- monoclinic GeSiN<sub>2</sub>O [Pc], Se-on-O substitution (Se<sub>O</sub>) (next to 1 Ge and 1 Si), 1 in every 8 substituted: DFT-r2SCAN (remark: doubtful: the cell isn't fully relaxed) calculated width of the largest electronic gap close to E<sub>F</sub> 2.828 eV, calculated E<sub>LUMO</sub> − E<sub>HOMO</sub> 2.828 eV
- orthorhombic Cu<sub>2</sub>HgGeTe<sub>2</sub>S<sub>2</sub> [Fmm2]: optB88-vdW reflectivity at 589 nm 32.50 %, refractive index at a wavelength of 589 nm 3.028, extinction coefficient at 589 nm 1.311, refractive index at a wavelength of 193 nm 1.692, extinction coefficient at 193 nm 1.932
- Hf2Zr2S3O3 [Cm]: DFT-PBEsol DOS within ~0.4 eV of E<sub>F</sub> 0.416 states/eV per atom
- hexagonal PtPd<sub>3</sub> (11-20) [P-6m2], 6.8 Å slab: r²SCAN+D3(BJ)+SOC DOS within ~0.2 eV of E<sub>F</sub> 1.689 states/eV per atom
- tetragonal AlB<sub>2</sub>N<sub>2</sub>P (1 0 0) [I-4m2], 4.5 Å slab: DFT-PBEsol vacuum work function 4.87 eV
- Y2CuO4 [Cmce], (110) surface, 4.9 Å film: HISS vacuum work function 4.34 eV
- Sc6As2S [C2/m]: DFT-r2SCAN Debye temperature (elastic) 439.0 K
- Co7Ge3Si [P3m1]: DFT-r2SCAN DOS within ~0.4 eV of E<sub>F</sub> 0.782 states/eV per atom, spin polarization around the Fermi energy -43.63 %, maximum local spin moment 1.845 μB